First-principles data

At the PBE0-D3(BJ) level, the gas-phase reaction Cu(mmp) → Cu + mmp (mmp: 1-methoxy-2-methyl-2-propoxo) shows a shortest Cu-O bond to the ligand that leaves, measured in the reactant before dissociation of 1.822 angstrom, a maximum Cu–O bond distance to the dissociating ligand in the undissociated reactant of 2.271 angstrom, a total WMBO to the leaving ligand of 0.65, a Bader fragment charge of the leaving ligand before dissociation of -0.62 e and a De to unrelaxed fragments of 270 kJ/mol.